Computed values

orthorhombic LaPdGaAl2 (#44) was studied in BEEF-vdW (remark: doubtful: it includes the strain energy of another functional's geometry), where its ΔE_f equals -0.67 eV per atom.
rhombohedral CaPdZnGa (#160) was studied in SevenNet-0 (machine-learned potential), where its ΔE_f equals -0.59 eV per atom.
Within DFT (r2SCAN), LuScNiGa (I4/mmm) is found to have a ΔE_f of -0.55 eV per atom.
monoclinic Y5CS5 (#12) was studied in r²SCAN-L (remark: doubtful: it includes the strain energy of another functional's geometry), where its ΔE_f equals -2.04 eV per atom.